Simulation summary

zircon-type ZrSiO4, pair made of substitutional Y on the Zr site and substitutional Y on the Zr site, charge -1, spin 1/2, about Cs symmetry, nucleus: Y with 8 O at 2.17 to 2.39 Å, part of the defect, 2.34 Å from the atom with the most spin
functional: r²SCAN on HSE06 geometries
net unpaired spin inside the atomic Voronoi polyhedron: -0.005 electrons

argutite (GeO2), substitutional Cd on the Ge site, charge -1, spin 1/2, about D2h symmetry, nucleus: O with 3 Ge at 1.87 to 1.90 Å, 4.46 Å from the atom with the most spin, mean of 8 alike
functional: HSE06 hybrid DFT
isotropic hyperfine interaction with the oxygen-17 nucleus: -1.57 MHz
A_dip(¹⁷O) (A∥ = A_iso + 2A_dip): -2.23 MHz
oxygen-17 quadrupole coupling constant (QCC): 7.98 MHz
asymmetry parameter of the electric-field-gradient (EFG) tensor: 0.14
net unpaired spin inside the atomic Voronoi polyhedron: 0.011 electrons
N_p↑ − N_p↓ in the atom's PAW sphere: 0.010 electrons

diamond (C), pair made of Sn on a lattice site and a H interstitial, charge +1, nearly C3v symmetry, local vibrational mode: the 2nd highest of 2, a bend or wag of H across its bond to C, 2-fold degenerate
functional: RPBE at r²SCAN's lattice
harmonic frequency: 1512 cm-1

amorphous In-Ga oxide (In:Ga = 1:1), O atom (bonded to 1 In and 2 Ga at 1.94 to 2.04 Å), defect-free, quenched sample 7
functional: HSE06 on r²SCAN geometries
remark: such values missed their lab check; a learned potential made the glass
¹⁷O quadrupole coupling C_Q (eQV_zz/h): 5.91 MHz

InAlP2, P-4m2 phase, with 6.25% of P replaced by Se (1.4 × 10^21 cm^-3), ordered alloy phase, periodic dopants in the neutral charge state, undoped r2SCAN lattice vectors, spin-orbit effects omitted
functional: TASK on r²SCAN geometries
remark: not checked against measurements
conduction valley energy at k = 0.21·Z (from Γ) relative to the CBM in the undoped host: 0.108 eV
change on doping in the energy of the conduction valley at 0.21 of the way from Γ to Z relative to the band edge: 0.006 eV
E_c(R) − E_CBM in the undoped host: 0.102 eV
change on doping in the energy of the conduction valley at R relative to the band edge: -0.013 eV

orthorhombic TiSi2 (titanium silicide) (#63), substitutional Cd on the Ti site, rich limits from the elemental reference phases or the onset of spontaneous vacancy formation, neglecting secondary compound phases
functional: RPBE on r²SCAN geometries
remark: not checked against measurements
solution energy of Cd under Ti-rich conditions, relative to bulk Cd: 4.80 eV
solution energy of Cd under Si-rich conditions, relative to bulk Cd: 3.43 eV

nitrogen-doped diamond (Fd-3m, 3.12% of C sites substituted, 5.5×10²¹ cm⁻³), periodically repeated neutral impurity with 3m point symmetry, at the pure host's r2SCAN lattice constants
functional: r2SCAN meta-GGA
remark: not checked against measurements
calculated lattice-strain contribution to the doping-induced band gap change: -0.020 eV

the second intermediate in the aqueous cleavage of the Hf-O bond of Hf(OH)3-OY(OH)2(H2O) (a cluster model of doped or mixed HfO2) by HF2⁻, 3 further explicit waters, etchant at 1 mol/L, a path on which the metal first binds the new group; at this point: with the bond whole and a new group other than water on the metal
functional: ωB97M-V/SMD//B3LYP-D4
Wiberg bond index of the Hf–O bond to the leaving group: 0.54
IAO charge on the leaving O: -0.83 e

(101) surface of α-cristobalite SiO2 with 4.9 Q³ silanols/nm², loss peak (mostly the O-H stretch of hydrogen-bonded OH bonded to Si; the higher in wavenumber of 2 such) in the infrared difference spectrum (after less before, reacting groups only, field normal to the surface, 20 cm-1 line width) of the step Ge-O-H* + HfCl4 → Ge-O-HfCl3* + HCl (earlier: GeCl4 binds at O-H and loses Cl as HCl, then H2O replaces the grafted group's Cl with OH, releasing HCl (three times)), A_cell = 1.6 nm²
functional: r²SCAN+rVV10
remark: not checked against measurements; the product may have lower forms
loss of infrared intensity per cell, expressed as that of a single line of equal height: 160 km/mol

reaction Ni(CH2CHCH2)(Cp)* → Ni(CH2CHCH)(Cp)* + H* on Si-terminated NiSi2(111) precovered with 5.2 H per nm², lateral cell area: 1.15 nm²
functional: harmonic transition-state theory on RPBE//rev-vdW-DF2
remark: may be too fast, as any rise to the separated fragments isn't counted
log10 of the forward rate coefficient in s⁻¹ at 200 °C: 2.3
log10 of the forward rate coefficient in s⁻¹ at 300 °C: 4.3
log10 of the forward rate coefficient in s⁻¹ at 400 °C: 5.6
log10 γ (reaction probability per gas-phase collision with the surface, no blocking by the layer, 300 °C): -13.2

clean diamond(001)-2×1, neutral N atom on C's site, 1.01 nm² cell
functional: r²SCAN+rVV10
remark: a carrier lies partly on the slab's underside; a structure isn't fully relaxed; includes a rearrangement of the surface; its electronic state is in doubt; the reference's carrier lies at the surface, so it depends on that one's depth
Bader charge of the N atom (in the third atomic layer (under a dimer row)): -1.05 e

m-HfO2, pair made of substitutional N on the O site and substitutional Ti on the Hf site, charge 0, spin 1/2, on the O site with 3 Hf at a mean 2.08 Å, about C1 symmetry, nucleus: O with 3 Hf at 2.04 to 2.14 Å, 2.8 Å from the atom with the most spin
functional: HSE06 hybrid DFT
remark: this charge is never the stable one
¹⁷O A-tensor eigenvalue of smallest magnitude: -1.98 MHz
¹⁷O A-tensor eigenvalue of intermediate magnitude: -2.18 MHz
oxygen-17 hyperfine interaction tensor eigenvalue farthest from zero: -14.1 MHz
core-polarisation term of the isotropic ¹⁷O HFCC: 3.17 MHz

amorphous indium-zinc oxide (2:1 In:Zn), In atom (bonded to 5 O at 2.11 to 2.19 Å), defect-free, melt-quenched sample 8
functional: r2SCAN meta-GGA
remark: such values missed their lab check, which had only other elements; a learned potential made the glass; the sign means little, as η is near 1
C_Q (e²qQ/h) of ¹¹⁵In: 76 MHz
EFG tensor asymmetry: 1

Pca2₁ HfO2 with 6.25% Sn on the cation sites, (111) film, -2% biaxial strain, Hf30Sn2O64 SQS cell, homogeneous polarization switching with polar and spacer layers interchanged
functional: r²SCAN+rVV10
mean anion shift relative to the cation sublattice: 0.593 Å
anion effective charge Z_eff averaged over its displacement: -1.95 e

Ge(111) surface with each topmost Ge atom bonded to one F atom, etch step (*Ge)2GeF2 + H2O(g) → (*Ge)GeF2(OH) + *GeH (H2O breaking the Ge-Ge back bond; once the site has reacted with 1 F2), 1.25 nm² slab model
functional: transition-state theory on rev-vdW-DF2//r²SCAN+rVV10
remark: r2SCAN+rVV10 missed its lab check on barriers; an adsorbed atom starts beneath the surface
log base 10 of the number of barrier crossings per second per open site from the gas at 25 °C and 1 Torr: -7.1
log base 10 of the number of barrier crossings per second per open site from the gas at 250 °C and 1 Torr: -3.1
log base 10 of the number of barrier crossings per second per open site from the gas at 600 °C and 1 Torr: -0.8
common logarithm of the rate coefficient in s⁻¹ for crossing the barrier from the adsorbed state at 25 °C: -5.2
common logarithm of the rate coefficient in s⁻¹ for crossing the barrier from the adsorbed state at 250 °C: 2.4
common logarithm of the rate coefficient in s⁻¹ for crossing the barrier from the adsorbed state at 600 °C: 6.5

amorphous multicomponent oxide with In, Ga and Zn cations in a mole ratio of 2:1:3, O atom (bonded to 1 In and 3 Zn; 2.91 Å from the defect) at interstitial H (charge -1; as H on metal; nearest metals Zn at 1.7 Å, Zn at 1.7 Å, Zn at 2.6 Å, Zn at 2.7 Å and Zn at 3.0 Å)
functional: r2SCAN meta-GGA
remark: such values missed their lab check; a learned potential made the glass; usually not the lowest form at this charge; includes a lasting rearrangement of the glass
¹⁷O quadrupole coupling C_Q (eQV_zz/h): -3.58 MHz
EFG tensor asymmetry: 0.86

AlCl2 adsorbed on the Al-terminated Ni2Al3(10-11) surface
functional: rev-vdW-DF2
remark: this method missed its lab check
formation energy relative to Al(s), HCl(g) and H2(g): -3.40 eV

(10-10) face of AlN whose topmost Al atoms each carry one OH and whose topmost N atoms each carry one H, those unreacted N-H bonds that were held in place (6 per cell) around the step O-H* + Hf(NMe2)4 → O-Hf(NMe2)3* + HNMe2, A_cell = 0.9 nm²
functional: finite-field PBEsol
remark: not checked against measurements; the product may have lower forms; each bond is taken as a local mode
total IR int. of their str. modes (after step, out-of-plane E-field): 139 km/mol

reaction Ni(dmap)2* → Ni(CH3N(CH3)CHCH(CH3)O)(dmap)* + H* on Ni/Si-terminated NiSi(111) precovered with 2.6 N(CH3)2 per nm², 1.54 nm² cell, dmap: 1-dimethylamino-2-propoxide
functional: harmonic transition-state theory on RPBE//rev-vdW-DF2
remark: the layer rearranges into a higher form than its reference, and a lower one may exist; may be too fast, as any rise to the separated fragments isn't counted; the reactant is unbound in this method, so this means little
log10 of the forward rate coefficient in s⁻¹ at 200 °C: -11.2
log10 of the forward rate coefficient in s⁻¹ at 300 °C: -7.0
log10 of the forward rate coefficient in s⁻¹ at 400 °C: -4.0

hexagonal Zr (#194), Ir on a lattice site
functional: r2SCAN meta-GGA
remark: not checked against measurements
heat of solution of Ir from bulk iridium: -0.73 eV

amorphous gallium-zinc oxide (1:2 Ga:Zn), O atom (bonded to 1 Ga and 3 Zn at 1.90 to 2.10 Å), defect-free, melt-quenched sample 6
functional: HSE06 on r²SCAN geometries
remark: such values missed their lab check; a learned potential made the glass
¹⁷O quadrupole coupling C_Q (eQV_zz/h): -2.97 MHz

monoclinic Ga2O3, substitutional Br on the O site, 3-fold Ga-coordinated O site, mean distance 1.91 Å, total magnetic moment 0 μB for q = +3 and 1 μB for q = +2
functional: HISS
remark: one charge is never the lowest (negative U); one vibration describes it poorly; from an extrapolated curve; such values missed their lab check
S_HR in charge state +3, from the geometry of charge state +2: 62

bare Ir(111), band of the bend of CH bonded to two C and Ir (mixed with the C-C stretch of CH bonded to two C and Ir; skeletal bend at CH bonded to two C and Ir; the 5th highest in wavenumber of 6 such; one mode per cell) at the reacting site after the step Pt(MeCp)Me3 → Pt(MeCp)Me2* + Me*, 1.0 nm² cell
functional: rev-vdW-DF2
remark: such values missed their lab check in r2SCAN+rVV10; other bonds also changed, which the equation doesn't show; the product may have lower forms
harmonic vibrational frequency: 700 cm-1

one sulfur atom introduced into the amorphous TiSi structure, in one cell, at the most stable site, with nearby atoms Ti 2.28, Ti 2.30, Ti 2.38, Ti 2.50, Ti 2.54, Ti 2.69, Ti 2.72 Å away, without zero-point energy
functional: r2SCAN meta-GGA
remark: not checked against measurements; a site's energy may be too low, if the glass itself settled; a most stable site has a host atom moved to another place, and a lower one may have been missed; a learned potential made the glass
solution energy E_sol at the lowest-energy site (per atom, referenced to triplet S2 gas): -2.30 eV

amorphous Ga-Zn oxide (Ga:Zn = 5:1), O atom (neighbours Ga at 1.81 Å (which has 4 O), Zn at 1.96 Å (4 O), Zn at 2.13 Å (6 O)), defect-free, quenched sample 5
functional: r2SCAN meta-GGA
remark: not checked against measurements; a learned potential made the glass
O 1s XPS binding energy shift (initial-state approximation) referenced to the mean of all O sites in the defect-free film: -0.40 eV

interstitially incorporated Ag in amorphous Al3O3N, charge state +2, E_F at midgap, averaged over the lowest-energy site of each cell
functional: r2SCAN meta-GGA
remark: not checked against measurements; a learned potential made the glass; charge or spin leaves the guest in some cells
incorporation energy with respect to bulk Ag: 3.33 eV
solution energy with a gas-phase Ag atom as reference: 0.46 eV

In2O3(111) (bixbyite, clean surface), Cl atom (in ClH2Si; bonded to Si) of reacted SiH2Cl2 (split into ClH2Si (on O) and Cl (on In)), surface coverage 0.56 nm⁻²
functional: r²SCAN on r²SCAN+rVV10 geometries
remark: other products may be lower
ground-state Bader charge of Cl: -0.76 e
Bader atomic charge q(Cl) in the core-hole final state, hole charge counted: -0.01 e
adsorbate Bader electron gain in the core-hole state (overstates charge transfer): 0.16

reaction Rh(C2H4)2(Cp)* → Rh(C2H4)(Cp)* + C2H4* on Rh(100)
functional: harmonic transition-state theory on rev-vdW-DF2
remark: this method missed its lab check on barriers; an adsorbate's ring lies on the surface, and has nearly left its metal; an earlier saddle may be higher
log10 of the forward rate coefficient in s⁻¹ at 200 °C: 12.9
log10 of the forward rate coefficient in s⁻¹ at 300 °C: 12.9
log10 of the forward rate coefficient in s⁻¹ at 400 °C: 12.8

the reaction 5 Ti(CH3)Cl3(g) + 27 SiHCl3(g) → Ti5Si3(s) + 24 SiCl4(g) + 11 H2(g) + 5 CH4(g)
functional: ωB97M-V with measured sublimation enthalpies and rev-vdW-DF2's formation energy of the solid
remark: this method missed its lab check
enthalpy of reaction at 298 K: -7.27 eV

Si(110) surface with each topmost Si atom bonded to one H atom, etch step (*Si)(*SiH)2Si• + Cl2(g) → (*Si)(*SiH)2SiCl + Cl(g) (the dangling bond taking Cl from Cl2), 1.25 nm² slab model
functional: HSE06-D3(BJ)//r²SCAN+rVV10
remark: not checked against measurements; other bonds change too; without the halogen atom's spin-orbit coupling
ΔE (separated reactants → separated products): -1.63 eV
ΔE (separated reactants → adsorbed products): -3.33 eV

polar orthorhombic (Pca21) Hf0.5Zr0.5O2 with Gd on 12.5% of the cation sites and compensating vacancies on 3.12% of the O sites, (111) film at +2% biaxial strain, one quasi-random Hf14Zr14Gd4O62 cell, lowest unconstrained path found for polarization reversal in 32 formula units
functional: r²SCAN+rVV10
remark: the polar phase is strongly distorted; 4f levels left out
transition-state cell volume normalised by the number of cation sites: 35.03 Å3
calculated E_g (at the transition state): 3.81 eV

amorphous hydrogenated silicon-rich nitride (SiN:H) with 13 atomic percent hydrogen (simulation cell Si52N56H16), reaction Si-H + H2 → Si-H + H2 of one molecule with one Si-H bond, at one 1.49 Å bond picked as typical, with the attacked Si bonded to 1 H, 1 N and 2 Si, and the leaving H to 1 Si, at the transition state
functional: r²SCAN+rVV10
remark: the glass is a bond-switching model; other bonds change too
net charge on the attacked Si by Bader partitioning: 1.52 e
QTAIM charge of the leaving H atom: -0.38 e
q_Bader(attacking H of the molecule): -0.50 e
Bader effective charge of the H atom that undergoes transfer: 0.08 e